Simulation summary

## alpha-quartz silicon dioxide, F_i-N_O, in its lowest form at each charge
DD-r²SCAN results
remark: the supercell may bias an open shell's anisotropy; not checked against measurements
lowest principal value of the elastic dipole (positive if it expands the crystal) (charge +1, Fermi level at the valence band top): -0.1 eV
middle principal value of the elastic dipole (positive if it expands the crystal) (charge +1, Fermi level at the valence band top): 2.3 eV
highest principal value of the elastic dipole (positive if it expands the crystal) (charge +1, Fermi level at the valence band top): 3.5 eV

## unsupported (010) nanosheet comprising 6 cationic layers of orthorhombic Pca21-HfO2, polar axis c, at +1.5% biaxial strain, bare
r²SCAN+rVV10 results
remark: not checked against measurements; it may have no barrier to the lower form; only metastable
surface stress along the cell's 5.11 Å edge (positive if tensile): -2.65 N/m
surface stress perpendicular to the cell's 5.11 Å edge (positive if tensile): 0.95 N/m
magnitude of the shear surface stress along the cell's 5.11 Å edge: 0.00 N/m

## gaseous CoI3, name: cobalt triiodide
ωB97X-D3(BJ) results
harmonic wavenumber (mode 1 of 6 in ascending order): 49 cm-1
harmonic wavenumber (mode 2 of 6 in ascending order): 50 cm-1
harmonic wavenumber (mode 3 of 6 in ascending order): 63 cm-1
harmonic wavenumber (mode 4 of 6 in ascending order): 164 cm-1
harmonic wavenumber (mode 5 of 6 in ascending order): 311 cm-1
harmonic wavenumber (mode 6 of 6 in ascending order): 312 cm-1

## NH2- and NH-covered beta-phase Si3N4(0001) (6.0 and 6.0 per nm², respectively), surface N atom (bonded to 2 H and Si, and to Hf of the adsorbate; donating an H bond to N; level with the adsorbate-free surface's top heavy atom; one of 3 alike) beside the adsorbed product of the step N-H* + HfBr4 → N-HfBr3* + HBr, coverage 0.67 per nm²
r²SCAN ΔSCF on r²SCAN+rVV10 geometries results
remark: its lab check passed, but had no case like this; the product may have lower forms
core-level N 1s binding energy (from the vacuum level of the adsorbate-free surface, calibrated to one measured line): 402.20 eV
core-level N 1s binding-energy shift (relative to the substrate's own line): 1.78 eV
initial-state part of the N 1s shift (relative to the substrate's own line): 1.21 eV
final-state (screening) part of the N 1s shift (relative to the substrate's own line): 0.57 eV

## (CH3)3CNH2(ads) on Ru(0001) with an initial acetylacetonate coverage of 2.5 per nm², 1.59 nm² cell, acac: acetylacetonate
RPBE//rev-vdW-DF2 results
remark: the same calculation in rev-vdW-DF2 missed its lab check on clean surfaces
adsorption energy (negative if bound): 1.03 eV

## antipolar orthorhombic (Pbca) Hf0.5Zr0.5O2 with Ge on 3.12% of cation sites and uncompensated O vacancies on 1.56% of O sites, stress-free, one quasi-random Zr16Hf15GeO63 cell
DFT (LDA) results
remark: not checked against measurements
calculated band gap (counting any defect levels): 2.65 eV

## otherwise clean Ge(001)-2×1 with an in-plane strain of −3.0%, reaction Cl* + H* → HCl(g) (recombinative desorption) at neighbouring atoms of two dimers in one row (Ge-Cl and Ge-H), 2.41 nm² cell
HSE06-D3(BJ)//r²SCAN+rVV10 results
remark: r2SCAN+rVV10 missed its lab check on barriers; a state with two lone dangling bonds may have a lower, spin-polarized form
activation barrier: 1.27 eV
reverse barrier (from the adsorbed products): 0.02 eV
overall barrier (largest rise from any state to a later one, desorption included): 1.67 eV

## interstitial O in amorphous In-Zn-O with an In/Zn atomic ratio of 1/1, at a site where it rests at charge 0 as a peroxide ion, with O bonded to Zn at 2.16 Å, In at 2.18 Å, In at 2.30 Å, and O bonded to Zn at 2.16 Å, In at 2.16 Å, In at 2.39 Å
DFT-HSE06 results
remark: a learned potential made the glass; not checked against measurements, and a related check on crystals missed; the RPA puts such levels lower in energy; one site in one model
transition level below conduction band (0/-2): 0.69 eV

## diffusion of the Si vacancy along the Σ3 (112)[1-10] symmetric tilt grain boundary in fluorite CoSi2
DFT-r2SCAN results
remark: not checked against measurements
migration barrier (along [1-10]): 1.06 eV
migration barrier (along [11-1]): 1.70 eV
migration barrier in the easiest direction minus the bulk's: -0.86 eV
migration barrier in the easiest direction minus the bulk's, plus the segregation energy: -1.75 eV

## YAG (yttrium aluminum garnet) (Ia-3d), N_O
DD-RSH-CAM results
remark: an unsure finite-size correction; the carriers may be the host's own; a charge may not be stable; the host's gap may be too wide; this method missed its lab check
transition level above valence band (+5/+4): 1.60 eV
transition level below conduction band (+5/+4): 6.49 eV

## clean (111) surface of Cu, reaction BCl3 → BCl2* + Cl* (dissociative adsorption), 0.88 nm² cell
transition-state theory on rev-vdW-DF2//r²SCAN+rVV10 results
remark: r2SCAN+rVV10 missed its lab check on barriers
log10 of the rate of crossing the barrier in s⁻¹ (from the gas at 1 Torr, per free site, 100 °C): 3.7
log10 of the rate of crossing the barrier in s⁻¹ (from the gas at 1 Torr, per free site, 200 °C): 3.4
log10 of the rate of crossing the barrier in s⁻¹ (from the gas at 1 Torr, per free site, 300 °C): 3.2
log10 of the rate of crossing the barrier in s⁻¹ (from the gas at 1 Torr, per free site, 400 °C): 3.1
log10 of the rate constant of crossing the barrier in s⁻¹ (from the adsorbed state, 100 °C): 10.7
log10 of the rate constant of crossing the barrier in s⁻¹ (from the adsorbed state, 200 °C): 11.2

## HfO2 (polar orthorhombic, No. 29) doped with Y and Ta on 12.5% and 12.5% of the cation sites respectively, stress-free, one quasi-random Hf24Y4Ta4O64 cell, single domain, axis 1 the long one and 3 along the polarization as counted from fluorite
r²SCAN+rVV10 results
clamped-ion piezoelectric constant e33: 0.62 C/m²
internal-strain part of the piezoelectric constant e33: -2.18 C/m²
clamped-ion elastic constant C33: 446 GPa

## third transition state in the aqueous cleavage of the Si-N bond of Si(NH2)2(OH)-NHSiH3 (a cluster model of silicon nitride) by F⁻, 3 further explicit waters, etchant at 1 mol/L, associative path; at this point: Si-N breaks and H transfer
B3LYP-D4/C-PCM results
Si-N distance (bond to the leaving group): 2.402 Å
magnitude of the imaginary frequency: 162 cm-1

## appearance of Br⁺ from gaseous GeHBr3 under electron impact (co-products: GeHBr2 + 2 e⁻)
B2GP-PLYP-D3(BJ)//ωB97X-D3(BJ) results
remark: not checked against measurements
thermochemical threshold energy at 0 K: 14.95 eV

## appearance of Cl⁺ from gaseous MoCl3I under electron impact (co-products: MoCl2I + 2 e⁻)
PBE0-D3(BJ)//ωB97X-D3(BJ) results
remark: not checked against measurements
thermochemical threshold energy at 0 K: 16.45 eV

## dissociation of gaseous SO(OH)2⁺ into SO2(OH) and H⁺, parent molecule: sulfurous acid
ωB97M-V//ωB97X-D3(BJ) results
remark: not checked against measurements
dissociation energy at 0 K: 6.94 eV

## gaseous NHBr, name: bromohydridonitrogen
binary-encounter-Bethe (BEB) theory on Hartree-Fock orbitals with an ωB97M-V threshold results
remark: not checked against measurements
total electron-impact ionization cross section at 100 eV: 5.63 Å²
total electron-impact ionization cross section at 200 eV: 4.40 Å²
total electron-impact ionization cross section at 500 eV: 2.55 Å²
total electron-impact ionization cross section at 1000 eV: 1.53 Å²

## (001)-oriented polar orthorhombic Hf0.5Zr0.5O2 (space group Pca2_1) between short-circuited (110)-oriented molybdenum electrodes, 8 cation planes thick, ordered alloy, bcc Mo strained to fit the film, abrupt single-domain model, polarization counted from cubic fluorite, with 1 O added for each outermost cation at its top interface, polarized toward the top interface
HSE06 band edges on the r²SCAN+rVV10 line-up results
remark: this method missed its lab check
electron barrier (interface that the polarization points away from): 1.99 eV
electron barrier (interface that the polarization points toward): 1.97 eV
hole barrier (interface that the polarization points away from): 3.78 eV
hole barrier (interface that the polarization points toward): 3.80 eV

## amorphous multicomponent oxide with In, Ga and Zn cations in a mole ratio of 1:2:1, Zn atom (bonded to 4 O; 2.58 Å from the defect) at an O vacancy holding two H (charge +2; as one H on metal and a hydroxyl; the missing O was bonded to 2 In, 1 Ga and 1 Zn; nearest metals Zn at 2.0 Å, Ga at 2.1 Å, In at 2.5 Å, In at 2.9 Å and Ga at 3.2 Å)
HSE06 on r²SCAN geometries results
remark: such values missed their lab check; a learned potential made the glass
quadrupole coupling C_Q of ⁶⁷Zn: -22.9 MHz

## near-interface Si dangling-bond defect backed by one N and two C at nitrided SiO2 on 4H-SiC(11-20), 0.6 Å into the 4H-SiC from interface 1, total charge 0, reaction: Si• + H2O → Si-OH + H
LC-ωPBE results
remark: one path at one site in one model; an end point may not be fully relaxed; not checked against measurements
reaction energy (final less initial state): -0.03 eV

## 3C-silicon carbide, S_C, in its lowest form at each charge
DFT-r2SCAN results
remark: not checked against measurements
relaxation volume (charge +2, Fermi level at the valence band top): 9.8 Å³
relaxation volume (charge +2, Fermi level at the conduction band bottom): 8.9 Å³
slope of the formation energy with tensile biaxial strain in the (001) plane (charge +2, Fermi level at the valence band top): -188 meV/%
slope of the formation energy with tensile strain under uniaxial stress along [110] (charge +2, Fermi level at the valence band top): -100 meV/%

## wurtzite AlN with Yb on 4.17% of the cation sites, stress-free, one quasi-random Al46Yb2N48 cell
r²SCAN+rVV10 results
mean Bader charge of Al: 2.50 e
mean Bader charge of Yb: 1.91 e
mean Bader charge of N: -2.47 e

## CdF2(111), reaction Cd* + F* + SiCl4(g) → CdCl* + SiFCl3(g) at a top Cd atom (originally bonded to 7 F), 1.50 nm² cell
r²SCAN+rVV10 results
remark: not checked against measurements
reaction energy of the ligand's uptake: -1.31 eV

## gas-phase reaction FeCpMe(CO)2 → FeCp(CO)2 + Me
a collision-limit estimate on ωB97M-V//PBE0-D3(BJ) results
remark: not checked against measurements; unsure, as CCSD(T) disagrees
log10 of an upper bound on the high-pressure rate constant in s⁻¹ (200 °C): -0.9
log10 of an upper bound on the high-pressure rate constant in s⁻¹ (300 °C): 2.5
log10 of an upper bound on the high-pressure rate constant in s⁻¹ (400 °C): 5.0